C_O near the a-SiO2/a-InGaZnO4 interface, within non-crystalline InGaZnO4, 4.0 Å from interface no. 1
functional: TASK
remark: one site in one model; one charge is only metastable; the glass itself may hold the carrier; includes a wider rearrangement of the stack; an unsure charge correction; the same calculation in HSE06 missed its lab check
(+6/+5) charge transition level above the VBM of amorphous InGaZnO4: 3.15 eV
(+5/+4) charge transition level above the VBM of amorphous InGaZnO4: -0.14 eV